DFT results

CCHC(CC)CHCHCC on the (0001) surface of ruthenium precovered with 7.9 oxygen atoms per nm², cell cross-section 1.02 nm^2 by RPBE//rev-vdW-DF2 (remark: the same calculation in rev-vdW-DF2 missed its lab check on clean surfaces) -> ΔE_form (ref. CH4(g) and H2(g)) 16.15 eV, change in adsorbate binding energy from the clean surface (positive = weakened, negative = strengthened) 3.06 eV
pristine GaAs(110), C atom (bonded to 2 H, O and C) of intact adsorbed EtOH, adsorption density 0.74 nm⁻² by r²SCAN ΔSCF on r²SCAN+rVV10 geometries (remark: not checked against measurements) -> initial-state part of the C 1s shift (relative to C bonded to 2 H, O and C in gaseous EtOH) 1.42 eV